Computed values

Calculations on FePd8CuNi [Cm, No. 8] with r2SCAN+rVV10 (remark: doubtful: it includes the strain energy of another functional's geometry) yield an energy of mixing from FePd8Cu2 and FePd8Ni2 in the C2/m structure of 1.931 meV/atom.